Task: estimate the r²SCAN result for a (0 0 1)-oriented FeCo3Ga4 surface [#123] (terminated by half a layer of Ga, with Fe beneath).
Answer: work function 4.34 eV

Task: estimate the HSE06 result for V_{Si}-V_{Ge} in zinc-blende SiGe (an ordered alloy) (remark: v_Ge–v_Si(0) can rearrange into a lower defect; v_Ge–v_Si can rearrange into a lower defect; v_Ge(0) can rearrange into a lower defect).
Answer: binding energy for V_{Ge}^{0} + V_{Si}^{0} → (V_{Ge}-V_{Si})^{0} (energy cost of separating the pair) 1.94 eV

Q: What does r²SCAN give for the (101) surface of BaLa2FeS5 [I4/mcm] (ending in half a plane of S over La)?
A: The work function is 4.12 eV.

Task: estimate the r2SCAN with HSE06 band edges result for Li_{i} in Bi2P4O13 [#15] (in the growth that favours it most).
Answer: E_form (EF at midgap) 0.60 eV

Task: estimate the r²SCAN result for a (1 1 -1)-oriented M-type GdTaO4 surface (O-terminated, with Gd beneath, from the bulk band edges).
Answer: electron affinity 1.27 eV

Task: estimate the HSE06 result for V_{Be} in wurtzite BeO.
Answer: spectral width of the emission at room temperature (e⁻ capture, initial q = -1) 0.88 eV

Q: What does r2SCAN+rVV10 give for InGa3As4 [#215]?
A: The calculated energy band gap is 0.62 eV.
When In0.25Ga0.75As (alloy, F-43m) is measured, the band gap is 1.18 eV (film, strained on GaAs, optical measurement).

Task: estimate the HSE06 result for Ge2O3(SO4) [#31].
Answer: calculated Eg (monolayer) 5.53 eV